## CdBa$_{15}$O$_4$F$_{24}$ (space group Cm, monoclinic)
r2SCAN meta-GGA results
ρ: 4.83 g/cm3
energy relative to competing phases: 72 meV per atom
cohesive energy per atom: 5.25 eV per atom